Calculated properties

r²SCAN gives Ga8AuRb3 in I-4m2 an enthalpy of formation of -0.24 eV/atom.

HSE gives SrAs2O6 in P-31m a computed VBM–CBM gap of 5.73 eV.

GGA-PBEsol predicts that IrLiSi4 in I4/mcm has an electron-phonon resistivity at 300 K of 23.6 μΩ·cm.

r2SCAN+rVV10 predicts that Na2LiGa3Te6 in I-42d has a computed Eg^dir of 2.05 eV.

r²SCAN gives AlPtMgLi in F-43m an enthalpy of formation of -0.78 eV/atom.

r2SCAN, of the electrons alone, at long wavelengths predicts that Cs2TeSe2 in Cmc21 has a birefringence of 0.704 and a RI of 2.385.

HSE gives NaSCN (sodium rhodanide) in R3m a computed Eg^dir of 5.35 eV, a ρ_calc of 1.64 g/cm^3 and a signed distance to the hull of all other phases (positive above) of 149 meV per atom. Experiment gives NaSCN (Pnma) a density of 1.73 g/cm³.

r2SCAN, of the electrons alone predicts that BeSn2F6 in C2 has a birefringence of 0.134 and a RI of 1.703.